Calculated properties

Task: estimate the DD-PBE0 on HSE06 geometries result for Sr on Hf's site next to W on Hf's site in monoclinic HfO2 (P21/c) (charge -1, spin 1/2, about C1 symmetry, nucleus: Hf with 7 O at 2.06 to 2.26 Å, 3.45 Å from the atom with the most spin) (remark: hardly checked against measurements for such a metal; the isotropic part lacks core polarization).
Answer: ¹⁷⁷Hf Fermi contact hyperfine interaction 7.50 MHz and dipolar ¹⁷⁷Hf hyperfine coupling constant T (A∥ = a_iso + 2T) -0.19 MHz